DFT results

Mg₄PtSn (R-3m) | r2SCAN+SOC (remark: doubtful: it includes the strain energy of another functional's geometry) | ΔHf -0.40 eV atom⁻¹
MgGeO₃ ilmenite | vdW-DF-cx (remark: doubtful: it includes the strain energy of another functional's geometry) | ΔHf -2.30 eV atom⁻¹ [expt.: MgGeO3 (phase not stated): formation enthalpy = -1208.3 kJ/mol, or -2.5046 eV/atom (298 K)]
La3Pt2NiSn3 (P-62m), (10-10) surface, 6.6 Å film | r²SCAN | E_surf 1.15 J/m^2
SrSnS₂(010) (Cm), 5.9 Å film | r²SCAN | CBM depth below vacuum 1.87 eV
GeCu2O4 (C2/c), Sn substituting for Ge, 1 in 4 | r²SCAN | a 7.953 Å | lattice parameter b 7.942 Å | lattice parameter c 6.327 Å | average distance from the impurity site to the 4 nearest atoms 1.968 Å | volume change per atom 2.489 %
Hf₃AuCu₂Zn₃(10-10) (P-62m), 12.0 Å film | r²SCAN | work function Φ 3.94 eV
Ni₅Ga₂Si(100) (I4/mmm), 7.3 Å film | r2SCAN+rVV10 (remark: doubtful: it includes the strain energy of another functional's geometry) | E_surf 2.01 J/m^2
Na₂H₄AlO₄Cl (P4/nmm), neutral vacancy on the Na sublattice, 48-atom cell, from the pure elements | TM (remark: doubtful: it includes the strain energy of another functional's geometry) | defect formation enthalpy ΔHf 5.44 eV
TaAs (I4₁md), Si incorporated on the As sublattice, 1 in 18 | r²SCAN | calculated energy of the lowest unoccupied state relative to the highest occupied state 0.000 eV
SrCaAu₂Zn₂(11-20) (P-3m1), 4.5 Å film | GGA-PBEsol | work function Φ 3.22 eV
CuSn₂(111) (Fm-3m), 14.8 Å film | GGA-PBEsol (remark: doubtful) | density of electronic states g(E) within roughly 0.2 eV on either side of the Fermi level 0.473 states/eV per atom
Y₂LuScO₆ (P-6m2), Cl incorporated on the O sublattice (next to 3 Lu), 1 in 18 | MACE-MPA-0 (machine-learned potential) | energy of substitution 4.97 eV
BaZrP₂ (R-3m) | r²SCAN | calculated band gap 0.00 eV
Zr2ZnC, (001) film, about 9 Å thick (on the ordered crystal's own axes), with Hg for the outermost Zn | GGA-PBEsol | calculated band gap 0.00 eV
Ra₂Sn(111) (Fm-3m), 14.7 Å film | r2SCAN+SOC | E_surf 0.30 J/m^2
Ti2TaMo3 (P4mm) | GGA-PBEsol | lowest zone-centre optic mode frequency (negative when imaginary) 45.74 1/cm
CsUO₃Cl (P2₁/m) | GGA-PBEsol | static dielectric constant κ 10.3
CdHgZnSe3 (Cm) | r²SCAN | CBM effective mass 0.06 m_e
W₄Mo₃ (R3m) | r²SCAN | density of electronic states g(E) within roughly 0.2 eV on either side of the Fermi level 0.466 states/eV per atom
ScPt6Zn (P4/mmm), Hg substituting for Zn, 1 in 4 | r2SCAN+SOC | density of electronic states g(E) within roughly 0.4 eV on either side of the Fermi level 0.677 states/eV per atom
LaNbSi₃ (P6₃/mmc), Sr incorporated on the La sublattice, 1 in 6 | r²SCAN | a 6.224 Å | lattice parameter c 5.848 Å | average distance from the impurity site to the 12 nearest atoms 3.194 Å | volume change per atom 0.337 %
In3GaTeSe3 (Cm) | r2SCAN+D3(BJ)-ATM | calculated largest energy gap near the Fermi level 0.466 eV | calculated energy of the lowest unoccupied state relative to the highest occupied state 0.466 eV
CsCl-type NpAs(110) (Pm-3m), 7.3 Å film | MACE-MPA-0 (machine-learned potential) | E_surf 0.92 J/m^2
Pd₅Cu₇ (C2/m), Pt incorporated on the Pd sublattice (next to 10 Cu and 2 Pd), 20% Pt | r2SCAN+D3(BJ) | density of electronic states g(E) within roughly 0.4 eV on either side of the Fermi level 0.490 states/eV per atom